rVV10 predicts that monoclinic PdWS$_2$Se$_2$ in Cm has an average Pd-site bond length (6 nearest neighbors) of 2.576 Å.